Na2AlBS4 (I-4) by HSE06 → computed E_g 4.78 eV
intermetallic Ac₂IrTl₄In₄ (P4/mmm) by r2SCAN → cell volume per atom 27.5 A^3/atom
Mg₆COF₆ (Fm-3m) by HSE06 → computed E_g^dir 2.70 eV
copper scandium chloride CuScCl₄ (P2/c) by r2SCAN+D4 → density ρ 3.01 g/cm^3
Cs₂Ge₂S₅ (C2/c) by r2SCAN+rVV10 → formation energy -0.95 eV/atom
LiAlSeS (Cc) by HSE06 → formation energy -1.33 eV/atom
Zr2CAs (P63/mmc) by r2SCAN → ρ(300 K) 40.4 uOhm cm
CsPbF3 (Ima2) by PBEsol → magnetization M 0.00 Bohr magnetons per atom
hafnium osmium phosphide HfOsP (P-62m) by r2SCAN → density ρ 14.72 g/cm^3, E_compound − E_competing phases 15 meV per atom, E_coh 6.91 eV/atom, DOS at E_F 0.62 per eV per atom
KAlWO5 (Cc) by at 0 K, r2SCAN → largest clamped electro-optic coefficient 22.75 pm/V, largest product of refractive index cubed and clamped Pockels coefficient 175.6 pm/V, constant-strain n³r normalised by the permittivity along the field for the most favourable direction 12.10 pm/V
Cs₂Ga₂As₂O₇ (P-3m1) by r2SCAN+rVV10 → formation energy -1.86 eV/atom
HF (Cmc21) by r2SCAN → cell volume per atom 8.6 A^3/atom